First-principles data

Calculations on wurtzite-structure Al0.67Sc0.33N containing 4.17 at.% zinc and 4.17 at.% silicon relative to total cations (stress-free, one quasi-random Al28Sc16Si2Zn2N48 cell) with r2SCAN+rVV10 yield a static permittivity perpendicular to c (at fixed strain) of 9.61 and a static permittivity along c (at fixed strain) of 13.22.

Calculations on Gd-substituted wurtzite GaN (33.3% cation-site substitution) ((0001) film at 0% biaxial strain, one quasi-random Ga32Gd16N48 cell) with r2SCAN+rVV10 (remark: not checked against measurements) yield a static permittivity perpendicular to c (at fixed strain) of 11.98 and a static permittivity along c (at fixed strain) of 15.00.